DFT results

Br2 Cr1 F1 Ga1 (P4/mmm, #123) was studied in r²SCAN+U, where its energy of formation equals -1.3 eV/atom.
In3 Na4 O8 Pt1 (C2/m, #12) was studied in r²SCAN, where its energy of formation equals -1.6 eV/atom.